Simulation summary

HfSiC2 (P3m1, trigonal), neutral carbon vacancy defect (site 2 of 6), 36-atom simulation cell, with respect to the elemental phases
functional: PET-OMat-S (machine-learned potential)
defect formation enthalpy ΔH_f: 1.50 eV

TiGeSi (F222, orthorhombic), neutral titanium vacancy defect (next to 6 Ge and 4 Si), 36-atom simulation cell, with respect to the elemental phases
functional: DFT-PBEsol
defect formation enthalpy ΔH_f: 3.72 eV

Cu2ClBr (P213), neutral Br-on-Cl antisite, 32-atom cell, from the pure elements
functional: AM05
defect formation enthalpy ΔH_f: 0.22 eV

NbSiC2 (R3m, rhombohedral), neutral silicon vacancy defect, 28-atom simulation cell, with respect to the elemental phases
functional: DFT-PBE
defect formation enthalpy ΔH_f: 3.28 eV

Zn6S2Se3Te (Pm), neutral Se interstitial, 24-atom cell, from the pure elements
functional: DFT (LDA)
remark: doubtful: it includes the strain energy of another functional's geometry
defect formation enthalpy ΔH_f: 1.84 eV

Pt3IrSi4 (Pm, monoclinic), neutral silicon vacancy defect (site 4 of 4), 32-atom simulation cell, with respect to the elemental phases
functional: DFT-PBE
defect formation enthalpy ΔH_f: 1.69 eV

Al3MgB8 (Pmmm, orthorhombic), neutral carbon interstitial, 48-atom simulation cell, with respect to the elemental phases
functional: DFT-PBE
remark: doubtful: it includes the strain energy of another functional's geometry
defect formation enthalpy ΔH_f: 3.49 eV

NiN2O6 (Pa-3), neutral O vacancy, 36-atom cell, from the pure elements
functional: DFT-PBE
defect formation enthalpy ΔH_f: 1.22 eV

aluminium oxide (Al2O3) (R3m, rhombohedral), neutral aluminum vacancy defect (5-fold site), O-rich case, periodic cell with 35 atoms
functional: DFT (LDA)
remark: doubtful: it includes the strain energy of another functional's geometry
defect formation enthalpy ΔH_f: 3.81 eV

Al2GaP3 (P3m1, trigonal), neutral aluminum vacancy defect (site 1 of 2), 24-atom simulation cell, with respect to the elemental phases
functional: PBE+D3(BJ)
remark: doubtful: it includes the strain energy of another functional's geometry
defect formation enthalpy ΔH_f: 4.98 eV

Ni2PAs (P3m1, trigonal), neutral phosphorus vacancy defect, 36-atom simulation cell, with respect to the elemental phases
functional: DFT-PBEsol
defect formation enthalpy ΔH_f: 0.80 eV

H4PF (P63mc, hexagonal), neutral hydrogen vacancy defect (next to 1 P), 36-atom simulation cell, with respect to the elemental phases
functional: PBE+D3
remark: doubtful: it includes the strain energy of another functional's geometry
defect formation enthalpy ΔH_f: 1.55 eV

Ti2ZrN3 (P-3m1, trigonal), neutral zirconium on the titanium site, 24-atom simulation cell, with respect to the elemental phases
functional: r²SCAN+rVV10
remark: doubtful: it includes the strain energy of another functional's geometry
defect formation enthalpy ΔH_f: 0.19 eV

Sn2CdTe3 (P-3m1, trigonal), neutral tellurium on the cadmium site, 24-atom simulation cell, with respect to the elemental phases
functional: PET-OMAD-S (machine-learned potential)
defect formation enthalpy ΔH_f: 0.96 eV

WMo3Se8 (P-6m2), neutral F interstitial, 36-atom cell, from the pure elements
functional: PBE+D3(BJ)
defect formation enthalpy ΔH_f: 1.61 eV

elemental silver (Ag) (Fm-3m, cubic), neutral oxygen interstitial, 27-atom simulation cell, with respect to the elemental phases
functional: DFT-PBEsol
defect formation enthalpy ΔH_f: 0.62 eV